[r²SCAN] YHfZn4 (Pmmm, No. 47): single-crystal elastic constant C44 = 74.9 GPa, single-crystal elastic constant C55 = 60.8 GPa, single-crystal elastic constant C66 = 61.7 GPa
[r²SCAN+rVV10] YMnB (P4/nmm, No. 129): shear modulus G = 54.6 GPa, tensile modulus = 133 GPa, Poisson's ratio = 0.22, ρ = 5.17 g/cc, bulk modulus of elasticity = 78.4 GPa, elastic anisotropy index Aᵁ = 0.36
[r²SCAN+rVV10] Rb2BeGeSe4 (Fddd, No. 70): electron effective mass along [100] = 0.82 m_e, effective electron mass in the b direction = 3.7 m_e, m_e*[001] = 4.5 m_e
[r²SCAN] MgSn3 (P63/mmc): optical reflectivity R at 450 nm = 86 %, optical reflectivity R at 550 nm = 87 %, optical reflectivity R at 633 nm = 85 %, optical reflectivity R at 650 nm = 85 %
[r²SCAN] La2PdPtZn4 (Amm2, No. 38): CIELAB lightness = 80, colour parameter a* = -1, b* coordinate in CIELAB colour space = 3, chroma C* = 3
[r²SCAN+rVV10] Hf2SbSe6 (C2/m, No. 12): ω_p = 1.67 eV, rms band velocity at the Fermi level = 3.60 ×10⁵ m/s, ρλ = 67.7 ×10⁻¹⁶ Ω m², ħω_p,min = 0.77 eV, largest principal value of ω_p = 1.98 eV, product of resistivity and electron mean free path along the most favourable axis = 48.1 ×10⁻¹⁶ Ω m²
[r²SCAN] Cr5Te4Se4 (C2/m): DOS(E_F) (with SOC) = 0.32 per eV per atom
[r²SCAN] PaVO4F (C2/m, No. 12): volume = 15.2 A^3/atom